Calculated properties

2H-TaS₂ in P6₃/mmc, nanosheet, 5 monolayers by optB88-vdW → D(E) averaged from about 0.2 eV below to about 0.2 eV above E_F 0.763 states/eV per atom